Task: estimate the scalar-relativistic r2SCAN result for the molybdenum–barium neutral-atom pair in isolation (lowest electronic state found, spin-unrestricted).
Answer: N↑ − N↓ at 0.8 Å separation 0.00, N↑ − N↓ at 0.9 Å separation 0.00, N↑ − N↓ at 1 Å separation 0.00, N↑ − N↓ at 1.1 Å separation 0.00, N↑ − N↓ at 1.2 Å separation 2 and N↑ − N↓ at 1.3 Å separation 2

Task: estimate the scalar-relativistic LDA result for the manganese–nickel neutral-atom pair in isolation (lowest electronic state found, spin-unrestricted) (remark: unlike r2SCAN's).
Answer: N↑ − N↓ at 0.8 Å separation 1, N↑ − N↓ at 1.2 Å separation 1 and N↑ − N↓ at 1.3 Å separation 3

Q: What does scalar-relativistic r2SCAN give for the zinc–bismuth neutral-atom pair in isolation (lowest electronic state found, spin-unrestricted)?
A: The N↑ − N↓ at 0.35 Å separation is 3, the N↑ − N↓ at 0.45 Å separation is 1, the N↑ − N↓ at 0.5 Å separation is 1, the N↑ − N↓ at 0.6 Å separation is 1, the N↑ − N↓ at 0.7 Å separation is 1 and the N↑ − N↓ at 0.8 Å separation is 1.

Q: What does scalar-relativistic ωB97M-V give for the lutetium–iridium neutral-atom pair in isolation (lowest electronic state found, spin-unrestricted) (remark: unlike r2SCAN's)?
A: The N↑ − N↓ at 0.6 Å separation is 0.00 and the N↑ − N↓ at 0.8 Å separation is 0.00.

Task: estimate the scalar-relativistic LDA result for an isolated pair of neutral La atoms (lowest electronic state found, spin-unrestricted) (remark: unlike r2SCAN's).
Answer: N↑ − N↓ at 0.4 Å separation 2, N↑ − N↓ at 2 Å separation 0.00 and N↑ − N↓ at 2.6 Å separation 0.00

Task: estimate the scalar-relativistic Hartree-Fock result for an isolated pair of neutral Sc and Xe atoms (lowest electronic state found, spin-unrestricted) (remark: unlike r2SCAN's).
Answer: N↑ − N↓ at 1 Å separation 5 and N↑ − N↓ at 1.5 Å separation 3

Q: What does scalar-relativistic r2SCAN give for the krypton–indium neutral-atom pair in isolation (lowest electronic state found, spin-unrestricted)?
A: The N↑ − N↓ at 2.2 Å separation is 1, the N↑ − N↓ at 2.4 Å separation is 1, the N↑ − N↓ at 2.6 Å separation is 1, the N↑ − N↓ at 2.8 Å separation is 1, the N↑ − N↓ at 3 Å separation is 1 and the N↑ − N↓ at 3.25 Å separation is 1.

Task: estimate the scalar-relativistic LDA result for an isolated pair of neutral Co and La atoms (lowest electronic state found, spin-unrestricted) (remark: unlike r2SCAN's).
Answer: N↑ − N↓ at 0.6 Å separation 2

Task: estimate the scalar-relativistic r2SCAN result for the palladium–bismuth neutral-atom pair in isolation (lowest electronic state found, spin-unrestricted).
Answer: N↑ − N↓ at 1.6 Å separation 3, N↑ − N↓ at 1.8 Å separation 1, N↑ − N↓ at 2 Å separation 1, N↑ − N↓ at 2.2 Å separation 1 and N↑ − N↓ at 2.4 Å separation 3

Q: What does scalar-relativistic r2SCAN give for an isolated pair of neutral He and Ga atoms (lowest electronic state found, spin-unrestricted)?
A: The N↑ − N↓ at 1.3 Å separation is 1, the N↑ − N↓ at 1.4 Å separation is 1, the N↑ − N↓ at 1.5 Å separation is 1, the N↑ − N↓ at 1.6 Å separation is 1, the N↑ − N↓ at 1.8 Å separation is 1 and the N↑ − N↓ at 2 Å separation is 1.

Task: estimate the scalar-relativistic PBE0 result for the silicon–krypton neutral-atom pair in isolation (lowest electronic state found, spin-unrestricted) (remark: unlike r2SCAN's).
Answer: N↑ − N↓ at 0.6 Å separation 2 and N↑ − N↓ at 0.7 Å separation 2

Q: What does scalar-relativistic r2SCAN give for an isolated pair of neutral Cr and Zn atoms (lowest electronic state found, spin-unrestricted)?
A: The N↑ − N↓ at 0.25 Å separation is 2, the N↑ − N↓ at 0.3 Å separation is 2, the N↑ − N↓ at 0.35 Å separation is 2, the N↑ − N↓ at 0.4 Å separation is 2, the N↑ − N↓ at 0.45 Å separation is 2 and the N↑ − N↓ at 0.6 Å separation is 2.

Q: What does scalar-relativistic r2SCAN give for the carbon–thallium neutral-atom pair in isolation (lowest electronic state found, spin-unrestricted)?
A: The N↑ − N↓ at 1.1 Å separation is 1, the N↑ − N↓ at 1.2 Å separation is 1, the N↑ − N↓ at 1.3 Å separation is 1, the N↑ − N↓ at 1.4 Å separation is 1, the N↑ − N↓ at 1.5 Å separation is 1 and the N↑ − N↓ at 1.6 Å separation is 1.

Task: estimate the scalar-relativistic r2SCAN result for the iron–tellurium neutral-atom pair in isolation (lowest electronic state found, spin-unrestricted).
Answer: N↑ − N↓ at 1.3 Å separation 4, N↑ − N↓ at 1.4 Å separation 4, N↑ − N↓ at 1.5 Å separation 2, N↑ − N↓ at 1.6 Å separation 4, N↑ − N↓ at 1.8 Å separation 4 and N↑ − N↓ at 2 Å separation 4

Q: What does scalar-relativistic r2SCAN give for the boron–gallium neutral-atom pair in isolation (lowest electronic state found, spin-unrestricted)?
A: The N↑ − N↓ at 0.8 Å separation is 2, the N↑ − N↓ at 0.9 Å separation is 2, the N↑ − N↓ at 1 Å separation is 2, the N↑ − N↓ at 1.1 Å separation is 2, the N↑ − N↓ at 1.2 Å separation is 2 and the N↑ − N↓ at 1.3 Å separation is 2.

Q: What does scalar-relativistic r2SCAN give for an isolated pair of neutral Sr and In atoms (lowest electronic state found, spin-unrestricted)?
A: The N↑ − N↓ at 2.2 Å separation is 3, the N↑ − N↓ at 2.4 Å separation is 3, the N↑ − N↓ at 2.6 Å separation is 3 and the N↑ − N↓ at 2.8 Å separation is 3.

Q: What does scalar-relativistic Hartree-Fock give for an isolated pair of neutral K and Ti atoms (lowest electronic state found, spin-unrestricted) (remark: unlike r2SCAN's)?
A: The N↑ − N↓ at 0.4 Å separation is 3.

Task: estimate the scalar-relativistic r2SCAN result for an isolated pair of neutral As and Rb atoms (lowest electronic state found, spin-unrestricted).
Answer: N↑ − N↓ at 0.7 Å separation 0.00, N↑ − N↓ at 0.8 Å separation 0.00, N↑ − N↓ at 0.9 Å separation 0.00, N↑ − N↓ at 1 Å separation 0.00, N↑ − N↓ at 1.1 Å separation 0.00 and N↑ − N↓ at 1.2 Å separation 0.00

Q: What does scalar-relativistic r2SCAN give for an isolated pair of neutral Cr and Co atoms (lowest electronic state found, spin-unrestricted)?
A: The N↑ − N↓ at 0.35 Å separation is 1, the N↑ − N↓ at 0.4 Å separation is 1, the N↑ − N↓ at 0.45 Å separation is 1, the N↑ − N↓ at 0.5 Å separation is 1, the N↑ − N↓ at 0.6 Å separation is 3 and the N↑ − N↓ at 0.7 Å separation is 3.

Task: estimate the scalar-relativistic r2SCAN result for an isolated pair of neutral Br and Lu atoms (lowest electronic state found, spin-unrestricted).
Answer: N↑ − N↓ at 0.35 Å separation 0.00, N↑ − N↓ at 0.4 Å separation 0.00, N↑ − N↓ at 0.45 Å separation 0.00, N↑ − N↓ at 0.5 Å separation 0.00, N↑ − N↓ at 0.6 Å separation 0.00 and N↑ − N↓ at 0.7 Å separation 0.00

Task: estimate the scalar-relativistic r2SCAN result for the potassium–rubidium neutral-atom pair in isolation (lowest electronic state found, spin-unrestricted).
Answer: N↑ − N↓ at 2.2 Å separation 0.00, N↑ − N↓ at 2.4 Å separation 0.00, N↑ − N↓ at 2.6 Å separation 0.00, N↑ − N↓ at 2.8 Å separation 0.00, N↑ − N↓ at 3 Å separation 0.00 and N↑ − N↓ at 3.25 Å separation 0.00

Task: estimate the scalar-relativistic ωB97M-V result for the zirconium–silver neutral-atom pair in isolation (lowest electronic state found, spin-unrestricted) (remark: unlike r2SCAN's).
Answer: N↑ − N↓ at 0.4 Å separation 1, N↑ − N↓ at 0.45 Å separation 3 and N↑ − N↓ at 0.6 Å separation 3

Task: estimate the scalar-relativistic Hartree-Fock result for the tantalum–gold neutral-atom pair in isolation (lowest electronic state found, spin-unrestricted) (remark: unlike r2SCAN's).
Answer: N↑ − N↓ at 0.7 Å separation 4

Q: What does scalar-relativistic r2SCAN give for the hydrogen–helium neutral-atom pair in isolation (lowest electronic state found, spin-unrestricted)?
A: The N↑ − N↓ at 0.6 Å separation is 1, the N↑ − N↓ at 0.7 Å separation is 1, the N↑ − N↓ at 0.8 Å separation is 1, the N↑ − N↓ at 0.9 Å separation is 1, the N↑ − N↓ at 1 Å separation is 1 and the N↑ − N↓ at 1.1 Å separation is 1.